Computed values

wurtzite GaN (space group P63mc), interstitial N, charge +2, C1 but nearly Cs symmetry, local vibrational mode: the 2nd highest of 3, mostly of atoms other than the defect's N, in a phonon gap by DFT (r2SCAN) (remark: its lab check passed, but had no case like this) -> harmonic wavenumber 492 cm-1, harmonic wavenumber (¹⁵N in place of ¹⁴N at an N 1.19 Å from the defect's N) 478 cm-1
the reaction HF* → F* + H* on Al/Ir-terminated IrAl(110) by r2SCAN+rVV10//rev-vdW-DF2 (remark: the same calculation in rev-vdW-DF2 missed its lab check) -> activation barrier from the adsorbed reactant 0.03 eV, energy of the transition state relative to the gas-phase reactant -0.28 eV
polar orthorhombic (Pca21) ZrO2 with Y on 6.25% of the cation sites and Nb on 6.25% of the cation sites, stress-free, one quasi-random Zr28Y2Nb2O64 cell, single domain, axis 1 the long one and 3 along the polarization as counted from fluorite by DFT (r2SCAN) (remark: not checked against measurements) -> piezoelectric constant e33 -1.59 C/m², piezoelectric constant e31 -2.21 C/m², piezoelectric constant e32 -2.00 C/m², piezoelectric constant e15 -0.33 C/m², piezoelectric constant e24 0.80 C/m²
aqueous cleavage of the Si-Ge bond of SiH-Ge at a corner of a ten-atom cage cut from silicon and capped with H, as on a (111) face, with Si elsewhere (a cluster model of SiGe) by OH⁻, 3 further explicit waters, etchant at 1 mol/L, direct path with no adduct by LC-ωPBE-D3(BJ)/SMD//B3LYP-D4 (remark: this method missed its lab check) -> Gibbs energy of the reactant complex relative to the separated reactants (25 °C) 31.3 kJ/mol, Gibbs energy of the first transition state relative to the separated reactants (Si-O forms, Si-Ge breaks and H transfer, 25 °C) 60.5 kJ/mol, Gibbs energy of the intermediate relative to the separated reactants (with the bond broken and a new group on the center, 25 °C) 31.6 kJ/mol, Gibbs energy of the second transition state relative to the separated reactants (H transfer, 25 °C) 62.5 kJ/mol, Gibbs energy of the product complex relative to the separated reactants (25 °C) -23.6 kJ/mol